{"compound": "Hf2Ga", "space_group": "P63/mmc", "method": "r²SCAN", "DOS at E_F [per eV per atom]": 0.88}
{"compound": "Pd8PtZn2", "space_group": "C2/m, monoclinic", "method": "r²SCAN", "reflectance at 450 nm [%]": 62, "reflectance at 550 nm [%]": 66, "reflectance at 633 nm [%]": 68, "reflectance at 650 nm [%]": 69}
{"compound": "YBiCr2O8", "space_group": "F222, orthorhombic", "method": "r2SCAN+U", "single-crystal elastic constant C11 [GPa]": 306, "single-crystal elastic constant C12 [GPa]": 86.7, "single-crystal elastic constant C13 [GPa]": 90.8, "single-crystal elastic constant C22 [GPa]": 137, "single-crystal elastic constant C23 [GPa]": 118, "single-crystal elastic constant C33 [GPa]": 147}
{"compound": "Mg5Ag6Sn", "space_group": "Cmmm", "method": "r²SCAN", "bare Drude plasma energy [eV]": 6.23, "minimum unscreened ħω_p over polarizations [eV]": 5.57, "lowest plasmon excitation energy [eV]": 8.85, "Q_LSP (−ε′/ε″) at 633 nm": 0.65, "solar absorptivity of the opaque material [%]": 25, "luminous transmittance T_lum for a 10 nm thin film [%]": 18}
{"compound": "Ca5Rh2Bi", "space_group": "I4/mcm, tetragonal", "method": "r²SCAN", "rhodium 4d occupation number per atom": 9.0, "rhodium 4d band centre (filled states only, Fermi level at zero) [eV]": -1.78, "bismuth 6s occupation number per atom": 1.9, "bismuth 6s band centre (filled states only, Fermi level at zero) [eV]": -10.99, "bismuth 6p occupation number per atom": 4.8, "bismuth 6p band centre (filled states only, Fermi level at zero) [eV]": -2.45}
{"compound": "SiTe2", "space_group": "P2_1/c, monoclinic", "method": "r2SCAN+rVV10 shifted to the HSE06 gap", "RI (long-wavelength limit)": 2.86, "ion-clamped dielectric constant": 8.17, "RI at 589 nm": 3.38, "long-wavelength birefringence": 0.209, "birefringence at a wavelength of 589 nm": 0.240, "photon energy at which the direct absorption coefficient reaches 1 μm⁻¹ [eV]": 1.86}
{"compound": "Ag3RhF6", "space_group": "Fmmm", "method": "r²SCAN", "enthalpy of formation [eV per atom]": -1.40}
{"compound": "Rb2Tc3Se6", "space_group": "C2/c", "method": "r2SCAN+rVV10", "n-type DOS effective mass [mₑ]": 23, "N_c at room temperature [cm^-3]": 2.7e+21, "energy separation between the two lowest conduction bands [eV]": 0.00, "hole effective mass [mₑ]": 1.7, "density-of-states mass m_d* for holes [mₑ]": 2.6, "effective density of states in the valence band at room temperature [cm^-3]": 1.1e+20}
{"compound": "ZrAu3", "space_group": "Pmmn, orthorhombic", "method": "r²SCAN", "Zr 4d PDOS at E_F (states/eV/Zr atom)": 1.18, "Au 5d PDOS at E_F (states/eV/Au atom)": 0.092}
{"compound": "Ca2Ag3InSn4", "space_group": "P-4m2", "method": "r²SCAN", "mean net atomic charge of Ca from Bader analysis [e]": 1.45, "mean net atomic charge of Ag from Bader analysis [e]": -0.56, "mean net atomic charge of In from Bader analysis [e]": 0.16, "mean net atomic charge of Sn from Bader analysis [e]": -0.35}
{"compound": "CoGa2Al6", "space_group": "Immm, orthorhombic", "method": "r²SCAN", "Ga quadrupolar coupling constant C_Q (absolute value) [MHz]": 0.619, "highest ν_NQR(Ga) [MHz]": 0.319}
{"compound": "YMgHg2", "space_group": "Fm-3m, cubic", "method": "r²SCAN", "average Bader volume of Y [Å³]": 16.1, "average Bader volume of Mg [Å³]": 7.2, "average Bader volume of Hg [Å³]": 33.6}
{"compound": "CoInTiS3", "space_group": "P2_1/m, monoclinic", "method": "r²SCAN", "magnetic moment per atom [μ_B/atom]": 0.00}
{"compound": "ordered SrI1.5Cl0.5", "space_group": "C2/m, monoclinic", "method": "r2SCAN+rVV10", "mean net atomic charge of Sr from Bader analysis [e]": 1.57, "mean net atomic charge of I from Bader analysis [e]": -0.76, "mean net atomic charge of Cl from Bader analysis [e]": -0.85}
{"compound": "Zr2GaSi", "space_group": "Amm2, orthorhombic", "method": "r²SCAN", "bare Drude plasma energy [eV]": 3.72, "minimum unscreened ħω_p over polarizations [eV]": 2.86, "lowest plasmon excitation energy [eV]": 16.85, "solar absorptivity of the opaque material [%]": 49, "luminous transmittance T_lum for a 10 nm thin film [%]": 26, "bandwidth of hyperbolic dispersion [eV]": 0.00}
{"compound": "BaNbSbO6", "space_group": "P-31c, trigonal", "system": "121Sb Mössbauer spectrum", "method": "r²SCAN", "Sb Mössbauer isomer shift with respect to InSb [mm/s]": 7.97, "quadrupole coupling eQV_zz at the Sb site [mm/s]": 0.06, "antimony electric field gradient (V_zz) [×10²¹ V/m²]": -0.147, "(V_xx − V_yy)/V_zz at the Sb site": 0.00}
{"compound": "NaAs2S3", "space_group": "Cm, monoclinic", "method": "r2SCAN with spin–orbit coupling", "spin splitting ΔE_VB [meV]": 1, "conduction-band spin splitting [meV]": 5, "coefficient α of the linear-in-k spin splitting in the conduction band [eV Å]": 0.15}
{"compound": "ScNiPdPt", "space_group": "Pmmm", "method": "r²SCAN", "single-crystal elastic constant C11 [GPa]": 255, "single-crystal elastic constant C12 [GPa]": 140, "single-crystal elastic constant C13 [GPa]": 148, "single-crystal elastic constant C22 [GPa]": 248, "single-crystal elastic constant C23 [GPa]": 129, "single-crystal elastic constant C33 [GPa]": 258}
{"compound": "SrHfZrIr2", "space_group": "I-4m2", "system": "193Ir Mössbauer spectrum", "method": "r²SCAN", "Ir Mössbauer isomer shift with respect to iridium metal [mm/s]": 2.66}
{"compound": "PbPd(BO3)2", "space_group": "R-3, rhombohedral", "method": "r²SCAN", "energy above the hull (EAH) [meV per atom]": 40, "atomization energy per atom [eV per atom]": 5.33, "density [g/cm³]": 6.19, "spin-orbit-corrected formation energy per atom [eV per atom]": -1.662}
{"compound": "RbGdBeF6", "space_group": "P2_1/m, monoclinic", "method": "r2SCAN shifted to the HSE06 gap", "RI (long-wavelength limit)": 1.44, "ion-clamped dielectric constant": 2.08, "RI at 589 nm": 1.45, "long-wavelength birefringence": 0.011, "birefringence at a wavelength of 589 nm": 0.011, "reciprocal dispersive power": 130}
{"compound": "MoMn3Ga2C2", "space_group": "P3m1, trigonal", "method": "r²SCAN", "DOS at E_F [per eV per atom]": 0.46}
{"compound": "V2MoSe2S4", "space_group": "P3m1, trigonal", "method": "r2SCAN+rVV10", "ħω_p [eV]": 0.50, "rms Fermi velocity ⟨v_F²⟩^(1/2) [×10⁵ m/s]": 1.07, "product of electrical resistivity ρ and carrier mean free path λ [×10⁻¹⁶ Ω m²]": 234, "plasma frequency along the direction where it is lowest [eV]": 0.06, "largest intraband plasma frequency [eV]": 0.61, "ρλ along the most favorable axis [×10⁻¹⁶ Ω m²]": 157}
{"compound": "KTlWF6", "space_group": "P-31c, trigonal", "method": "r2SCAN+U", "μ_0M_s [T]": 0.13}